KSr2TaO5 [Immm] / an independent-particle absorption spectrum (r2SCAN, shifted to HSE06's gap) (remark: by direct transitions alone, 0.53 eV above the indirect gap) / photon energy at which absorption reaches 1 per μm: 5.46 eV
Hg4TeS3 [Pmn21] / DFT (r2SCAN) / electron-phonon coupling λ with 0.1 holes per atom in r2SCAN: 0.27 / logarithmic mean energy of the phonons that couple with 0.1 holes per atom in r2SCAN: 5.5 meV / superconducting temperature by anisotropic theory with 0.1 holes per atom in r2SCAN: 0.0 K / superconducting temperature with 0.1 holes per atom in r2SCAN: 0.0 K
MnV2O5 [Cmcm] / Boltzmann equation in r2SCAN+U (remark: without scattering by spins) / ratio of the best direction's lattice thermal conductivity to the worst's at 300 K by the Boltzmann equation in r2SCAN+U: 1.06 / lattice thermal conductivity in its worst direction at 300 K by the Boltzmann equation in r2SCAN+U: 9.68 W/(m K) / mean lattice thermal conductivity in r2SCAN+U at 300 K: 9.94 W/(m K)
In2V2O7 [C2/m] / r2SCAN+U+rVV10 (remark: without scattering by spins) / lattice thermal conductivity along a at 300 K by the Boltzmann equation in r2SCAN+U: 4.90 W/(m K) / lattice thermal conductivity along b at 300 K by the Boltzmann equation in r2SCAN+U: 4.54 W/(m K) / lattice thermal conductivity along c at 300 K by the Boltzmann equation in r2SCAN+U: 4.94 W/(m K) / mean lattice thermal conductivity with one isotope of each element at 300 K by the Boltzmann equation in r2SCAN+U: 4.78 W/(m K) / lattice thermal conductivity in its best direction at 300 K by the Boltzmann equation in r2SCAN+U: 5.05 W/(m K)
Sc2GeI2 [R-3m] / hybrid DFT (HSE06) / calculated band gap: 0.4 eV
Li4Sn5O12 [C2/c] / r2SCAN+U / shear modulus: 59 GPa / Young's modulus: 148 GPa
InAlSeS2 [Cmc21] / r2SCAN+rVV10 / calculated Kane energy of the transition across the least direct gap: 0.87 eV
TlHfTe2 [P-3m1], (0001) surface / r2SCAN+rVV10 / surface energy: 0.4 J/m²
Hf2Pd2Au [I4/mmm] / DFT (r2SCAN) / density: 14.22 g/cm³ / energy above competing phases: 38 meV/atom / cohesive energy: 5.59 eV/atom / states at Fermi level: 0.57 per eV per atom
Y2SiSe (100) surface [I41/amd] / DFT (r2SCAN) / work function: 3.8 eV
Y2ZrO5 [P21/c] / DD-r2SCANH with spin-orbit coupling / excess of the least direct gap over the band gap by DD-r2SCANH: 0.00 eV
Sr2GeN2 [Cmce] / DFT (r2SCAN) / share of the positive part of the expansion at 300 K that modes with a negative Grüneisen parameter cancel, by r2SCAN: 1 % / mean linear thermal expansion at 300 K in the full quasi-harmonic approximation by r2SCAN: 14.0 10⁻⁶/K
BaPbHf2O6 [R3] / hybrid DFT (HSE06) / calculated band gap: 5.0 eV
Li4BaPd2 (301) surface [P42/mnm] / DFT (r2SCAN) / surface energy: 0.7 J/m²
LiGdMo2O8 [P2/c] / derived from Berry phases for the Born charges (r2SCAN+U) / largest principal Born charge of Mo: 6.11 e
AgCuCdGeSe4 [I-4], temperature: 300 / hybrid DFT (HSE06) / lattice thermal conductivity in its best direction at 300 K by the Boltzmann equation in HSE06: 1.80 W/(m K) / mean lattice thermal conductivity with one isotope of each element at 300 K by the Boltzmann equation in HSE06: 1.71 W/(m K) / share of the heat-carrying phonons' scattering that is by four-phonon collisions at 300 K by the Boltzmann equation in HSE06: 21.4 % / free path beyond which half of the heat is carried at 300 K by the Boltzmann equation in HSE06: 74.3 nm / lattice thermal conductivity along a at 300 K by the Boltzmann equation in HSE06: 1.80 W/(m K) / lattice thermal conductivity along b at 300 K by the Boltzmann equation in HSE06: 1.80 W/(m K)
NdOSe [Cmce] / r2SCAN+rVV10 (remark: 4f levels left out) / calculated band gap: 0.7 eV
Nb3C2 [R-3m], spin-orbit: if heavy / phonons alone in r2SCAN, at 300 K / phonon-limited resistivity at 300 K: 17.07 μΩ cm / mean free path of electrons at 300 K: 7.6 nm
Be4Te3Se [I-42m], temperature: 300, mass of: Se, mass: 127.6 / Boltzmann equation in r2SCAN+rVV10, with Se's mass set to 127.6 / share of the lattice thermal conductivity that is tunnelling between modes at 300 K by the Boltzmann equation in r2SCAN, with one element's mass changed: 0.47 % / share of the heat-carrying phonons' scattering that is by four-phonon collisions at 300 K by the Boltzmann equation in r2SCAN, with one element's mass changed: 7.5 % / free path beyond which half of the heat is carried at 300 K by the Boltzmann equation in r2SCAN, with one element's mass changed: 131.4 nm / lattice thermal conductivity along a at 300 K by the Boltzmann equation in r2SCAN, with one element's mass changed: 59.01 W/(m K) / lattice thermal conductivity along b at 300 K by the Boltzmann equation in r2SCAN, with one element's mass changed: 59.01 W/(m K) / lattice thermal conductivity along c at 300 K by the Boltzmann equation in r2SCAN, with one element's mass changed: 54.06 W/(m K)
Tb2MnSe4 [Fd-3m] / DFT (r2SCAN) (remark: with a line 84% as strong at 187 cm⁻¹) / strongest infrared line: 125 cm⁻¹
Sc5SbSe5 [C2/m] / DFT (r2SCAN) / density: 4.87 g/cm³ / energy above competing phases: 38 meV/atom / cohesive energy: 4.97 eV/atom / states at Fermi level: 0.37 per eV per atom
Th5SbTe4 [I4/m], element: Te / r2SCAN+rVV10, harmonic / lowest optical phonon at Γ (negative if imaginary) by r2SCAN: -12 cm⁻¹ / highest phonon at Γ without the LO shift by r2SCAN: 162 cm⁻¹ / lowest phonon among the waves that double the cell (negative if imaginary) by r2SCAN: -47 cm⁻¹ / most imaginary phonon (negative, or 0 if there is none) by r2SCAN: -47 cm⁻¹ / top of the phonon spectrum by r2SCAN: 163 cm⁻¹
Al2SbAs [P-4m2] / PBEsol, with HSE06's band energies / weighted electron mobility, the mobility times the density-of-states mass to the power 3/2: 150 cm²/(V s) / electron mobility along c, where the crystal is tetragonal, trigonal or hexagonal: 1600 cm²/(V s)
CuRuO4 [Pnc2] / vdW-DF-cx / volume: 10 Å³ per atom
Mg2Ge3O8 [C2/m] / hybrid DFT (HSE06) / volume: 10 Å³ per atom
KInTe2 [I4/mcm] / r2SCAN+rVV10 / shear modulus: 14 GPa / Young's modulus: 35 GPa
K2SnSe3 [P-1] / DFT (r2SCAN) / formation energy: -1.1 eV per atom
BiReO4 [Cmcm], (100) surface / DFT (r2SCAN) / work function: 3.5 eV
Hf2Ge (111) surface [I4/mcm] / DFT (r2SCAN) / work function: 3.9 eV
Nb2Ru3Zn [Cmmm] / DFT (r2SCAN) / volume: 15 Å³ per atom
CoBe2 (001) surface [Cmcm], no spin / DFT (r2SCAN) / surface energy: 2.8 J/m²
CdSeO3 [Pnma] / r2SCAN+rVV10 / formation energy: -1.2 eV per atom; vs experimental value: CdSeO3 (phase not stated): formation enthalpy = -576 kJ/mol, or -1.194 eV/atom (single crystal, 298.15 K, solution calorimetry)